Simulation summary

rhombohedral nitrogen (N) (R-3c, no. 167)
functional: HSE06+D3
remark: doubtful: two programs disagree under rev-vdW-DF2
length of lattice vector a: 9.503 Å
lattice parameter c: 12.91 Å

GaBNSb (P3m1), at 1.5 GPa
functional: r2SCAN+rVV10
electronic DOS in a window of about ±0.4 eV centered on the Fermi energy: 0.136 states/eV per atom

tetragonal SnAg6SO8 (I41/amd, no. 141), (110) in-plane biaxial strain of -1%
functional: GAM
cell volume per atom: 16.8 Å³ per atom

tetragonal InZn2Sb2 (I4/mmm, no. 139), (110) in-plane biaxial strain of -1.2%
functional: PET-MAD-S 1.6 (machine-learned potential)
strain energy Es: 0.621 meV/atom
mean in-plane stress σ∥ (positive = tensile): -0.304 GPa

Sb4TeSe3Cl4 (P3m1), -2.4% biaxial strain in the (0001) plane, other dimensions held
functional: rVV10
electron band mass: 0.20 m_0

CoNi5S8 (F-43m), +2.4% uniaxial strain along [110]
functional: optPBE-vdW
calculated electronic band gap: 0.00 eV

Na2ZnMnCl6 (R3)
functional: PET-OMat-S (machine-learned potential)
cell volume per atom: 22.9 Å³ per atom

orthorhombic BiGa2MnO8 (Cmmm, no. 65), using the MnGa2SbO8 cell parameters
functional: DFT (r2SCAN)
mean NN distance: 1.892 Å
mean Bi-site bond distance (CN = 6): 2.064 Å

orthorhombic Mo3WS6Se2 (Imm2, no. 44), under 2 GPa pressure
functional: optB88-vdW
electron band mass: 0.66 m_0

orthorhombic BiTl2SbO8 (Immm, no. 71)
functional: MACE-MPA-0 (machine-learned potential)
remark: doubtful: the cell is unstable against strain in DFT
bulk modulus K: 100 GPa

orthorhombic IrMo (Pmma, no. 51)
functional: DFT-LDA
remark: doubtful: it includes the strain energy of another functional's geometry
ΔEf: -0.31 eV per atom

InGa3SbAs3 (P1)
functional: DFT (r2SCAN)
cell volume per atom: 25.6 Å³ per atom